{"formula": "MoTa2SiC4", "sg": "P3m1", "xc": "DFT (PBEsol)", "volume [Å³ per atom]": 12.7}
{"formula": "Ge3SeTe2", "sg": "Pmmn", "case": "+2.4% uniaxial strain along [100], other dimensions held", "xc": "r2SCAN meta-GGA", "energy relative to the unstrained cell [meV/atom]": 4.028, "uniaxial stress, positive in tension [GPa]": 2.200}
{"formula": "CdTlF3 fluoroperovskite", "sg": "Pm-3m", "xc": "HSE06 hybrid DFT", "remark": "doubtful: two programs disagree under PBEsol", "formation energy [eV per atom]": -2.11}
{"formula": "InPtTi", "sg": "P-62m", "xc": "r2SCAN meta-GGA", "remark": "doubtful: it includes the strain energy of another functional's geometry", "formation energy [eV per atom]": -0.68}